Ti$_6$Mn$_5$Pt (space group Immm); r²SCAN; magnitude of the Ti spin magnetic moment with spin-orbit coupling: 0.57 Bohr magnetons; total spin magnetic moment with spin-orbit coupling: 2.32 μB per formula unit
Ba$_5$SrAu$_5$ (space group C2/m); r²SCAN; C$_{44}$: 7.5 GPa; C$_{55}$: 15.4 GPa; C$_{66}$: 7.3 GPa; C$_{15}$: -5.3 GPa; C$_{25}$: -0.3 GPa; C$_{35}$: 5.9 GPa
TlAl$_3$S$_5$ (space group C2/m); r²SCAN; shortest Al–S bond length: 2.30 Å; shortest Tl–S bond length: 3.13 Å
K$_2$IrBr$_4$Cl$_2$ (space group C2/m); r²SCAN+rVV10; magnetization M: 0.0 μB per atom
Zr$_6$AuIn (space group P4/mmm); r²SCAN; shortest Zr–Au bond length: 3.10 Å; nearest-neighbour Zr–Zr distance: 3.10 Å; shortest Zr–In bond length: 3.12 Å
RaAl$_4$ (space group I4/mmm); r²SCAN; ε$_1$ at 633 nm: 6.7; imaginary part of the dielectric function at 633 nm: 34
ScHfZrRh (space group P4mm); r²SCAN; Sc 3d PDOS at E$_F$ (states/eV/Sc atom): 0.80; Hf 5d PDOS at E$_F$ (states/eV/Hf atom): 0.56; Zr 4d PDOS at E$_F$ (states/eV/Zr atom): 0.80; Rh 4d PDOS at E$_F$ (states/eV/Rh atom): 0.48
Y$_3$AgZn$_3$ (space group C2/m); r²SCAN; Y 4d PDOS at E$_F$ (states/eV/Y atom): 1.29; Ag 4d PDOS at E$_F$ (states/eV/Ag atom): 0.045; Zn 3d PDOS at E$_F$ (states/eV/Zn atom): 0.012
β-barium hydroxide; HSE; calculated direct band gap: 6.33 eV; calculated E$_g$ (with SOC): 6.33 eV
ScMo$_6$S$_8$ (space group R-3); r²SCAN; plasma frequency: 1.59 eV; Fermi-surface rms average of v$_F$: 2.33 ×10⁵ m/s; product of resistivity and mean free path: 46.0 ×10⁻¹⁶ Ω m²; minimum plasma frequency: 1.07 eV; plasma frequency along the direction where it is highest: 2.31 eV; electrical resistivity times electron mean free path (ρ·λ) for transport along the best axis: 21.9 ×10⁻¹⁶ Ω m²
Ba$_3$Al$_2$F$_{12}$ (space group Pnnm); r²SCAN; band gap pressure coefficient: 75.2 meV/GPa; calculated band gap volume deformation potential: -4.93 eV; calculated direct-gap volume deformation potential a$_V$: -4.93 eV; bulk modulus B: 65.6 GPa
MnCu$_4$Au (space group Pmmm); r²SCAN; plasma frequency: 4.12 eV; Fermi-surface rms average of v$_F$: 5.19 ×10⁵ m/s; product of resistivity and mean free path: 16.3 ×10⁻¹⁶ Ω m²; minimum plasma frequency: 3.57 eV; plasma frequency along the direction where it is highest: 4.45 eV; electrical resistivity times electron mean free path (ρ·λ) for transport along the best axis: 13.5 ×10⁻¹⁶ Ω m²
calcium pyroniobate (Ca$_2$Nb$_2$O$_7$) (space group C2/m); r²SCAN; average electron effective mass: 3.80 m_0
V5F11 (space group P21/c); r²SCAN+U; formation energy per atom: -3.0 eV atom⁻¹
La$_5$Zn$_2$Ga$_5$ (space group C2/m); r²SCAN; average La Bader charge: 1.26 e; average Zn Bader charge: -0.52 e; average Ga Bader charge: -1.06 e
Ba$_4$Co$_3$NbO$_{12}$ (space group P1); r²SCAN+U; density of states effective mass for electrons: 19 m_0; CB effective density of states at 300 K: 2.1e+21 cm^-3; separation between the lowest conduction band and the next one of the same spin: 0.15 eV; hole mass: 5.1 m_0; hole DOS effective mass: 7.8 m_0; valence band effective density of states N$_v$ at 300 K: 5.5e+20 cm^-3
C$_6$H$_6$N$_4$O$_3$Pb (space group P2$_1$/c); r²SCAN+rVV10; shortest Pb–O bond length: 2.55 Å
WTeSe3Br (space group P-1); r²SCAN+rVV10; volume: 27 Å3/atom
CeMnPuO$_6$ (space group P4$_2$nm); r²SCAN+U; magnetic polarization J: 0.65 T
RbTlRe$_2$O$_8$ (space group P-3m1); r²SCAN+rVV10; effective mass of electrons in the (001) plane: 2.4 m_0; effective electron mass in the c direction: 2.2 m_0
C15H11NO2 (space group P21); r²SCAN+rVV10; shortest C–H bond length: 1.08 Å; shortest C–O bond length: 1.21 Å; shortest C–N bond length: 1.37 Å; nearest-neighbour C–C distance: 1.38 Å
C$_{17}$H$_{16}$O$_4$S$_2$ (space group C2/c); r²SCAN+rVV10; average C Bader charge: -0.07 e; average H Bader charge: 0.08 e; average O Bader charge: -1.37 e; average S Bader charge: 2.66 e
Pr2SbO5F (space group P21/c); r²SCAN; C$_{44}$: 66.7 GPa; C$_{55}$: 48.7 GPa; C$_{66}$: 72.9 GPa; C$_{15}$: 14.9 GPa; C$_{25}$: -14.7 GPa; C$_{35}$: 10.5 GPa
CaCoF$_6$ (space group R-3); r²SCAN+U; magnetic polarization J: 0.11 T